Simulation summary

Within RPBE on r2SCAN geometries, one impact of a neutral 25 eV Ar atom on initially adsorbate-free p(2×2) asymmetric-dimer Si(100) slab with Cl added at an areal density of 10.2 nm⁻² (incident along the normal, aimed at a point 0.1 Å from the middle of the widest gap between the top atoms, on a line that passes 0.29 Å from Cl 1.1 Å below the top and 0.60 Å from Si 3.0 Å below the top, slab at 0 K) (remark: not checked against measurements; one trajectory, not a mean) is found to have a lasting energy change (of the relaxed slab and whatever left it, at rest, over the untouched slab and the free projectile) of 4.27 eV.
Within PBEsol on r2SCAN geometries, one impact of a neutral 25 eV Ar atom on fluorinated (1̄11)-oriented surface of monoclinic-phase HfO₂ with fluorine at 18.3 atoms per square nanometre (incident along the normal, aimed at a point 0.1 Å from the middle of the widest gap between the top atoms, on a line that passes 1.73 Å from F 1.0 Å above the top and 1.85 Å from F 0.3 Å above the top, slab at 0 K) (remark: not checked against measurements; one trajectory, not a mean; too near zero to tell its sign) is found to have a lasting energy change (of the relaxed slab and whatever left it, at rest, over the untouched slab and the free projectile) of 0.01 eV.
Within RPBE on r2SCAN geometries, one impact of a neutral 50 eV Ar atom on rearranged form of amorphous Si3N4 with F and NH (incident along the normal, on a line that passes 1.77 Å from H 0.7 Å above the top and 1.30 Å from N at the top, slab at 0 K) (remark: not checked against measurements; a longer run might end differently; one trajectory, not a mean; a learned potential made the glass) is found to have a lasting energy change (of the relaxed slab and whatever left it, at rest, over the untouched slab and the free projectile) of 6.47 eV.
Within PBEsol on r2SCAN geometries, one impact of a neutral 15 eV He atom on clean W(100) surface (incident along the normal, on a line that passes 1.16 Å from W at the top and 1.63 Å from W at the top, slab at 0 K) (remark: not checked against measurements; one trajectory, not a mean; too near zero to tell its sign) is found to have a lasting energy change (of the relaxed slab and whatever left it, at rest, over the untouched slab and the free projectile) of -0.01 eV.
Within PBEsol on r2SCAN geometries, one impact of a neutral 50 eV Ar atom on bare Cu(111) (incident along the normal, on a line that passes 0.71 Å from Cu at the top and 1.90 Å from Cu at the top, slab at 0 K) (remark: not checked against measurements; one trajectory, not a mean) is found to have a lasting energy change (of the relaxed slab and whatever left it, at rest, over the untouched slab and the free projectile) of 1.72 eV.
One impact of a neutral 50 eV Ar atom on rearranged form of amorphous SiO2 with F (incident along the normal, aimed at a point 0.1 Å from the middle of the widest gap between the top atoms, on a line that passes 1.84 Å from F 0.5 Å below the top and 1.56 Å from O 1.2 Å below the top, slab at 0 K) was studied in RPBE on r2SCAN geometries (remark: not checked against measurements; a longer run might end differently; one trajectory, not a mean; a learned potential made the glass), where its lasting energy change (of the relaxed slab holding the Ar and whatever left it, at rest, over the untouched slab and the free projectile) equals 4.33 eV.
One impact of a neutral 50 eV Ar atom on single-layer MoS₂ nanosheet (incident along the normal, aimed at a point 0.1 Å from the highest atom, which is S, on a line that passes 0.10 Å from S at the top and 1.73 Å from Mo 1.6 Å below the top, slab at 0 K) was studied in RPBE on r2SCAN geometries (remark: not checked against measurements; one trajectory, not a mean), where its lasting energy change (of the relaxed slab and whatever left it, at rest, over the untouched slab and the free projectile) equals 5.08 eV.
One impact of a neutral 25 eV Ar atom on bare Si0.5Ge0.5(100), with buckled dimers (p(2×2)) (incident along the normal, on a line that passes 0.80 Å from Ge at the top and 1.81 Å from Ge 1.5 Å below the top, slab at 0 K) was studied in RPBE on r2SCAN geometries (remark: not checked against measurements; a longer run might end differently; one trajectory, not a mean), where its lasting energy change (of the relaxed slab and whatever left it, at rest, over the untouched slab and the free projectile) equals 1.37 eV.